Computed values

[DFT-r2SCAN] In3Ga4AlN8 (space group Pm), neutral In interstitial, 32-atom cell (remark: doubtful: the result may have an error that comes from the set-up or the analysis): max. displacement of host atoms = 4.309 angstrom
[optB88-vdW] SnAl₃Sr₂ (space group R3̄m), calcium at the strontium position (Ca(Sr)), substitution level 1/8 (remark: doubtful: it includes the strain energy of another functional's geometry): energy of substitution = 0.1 eV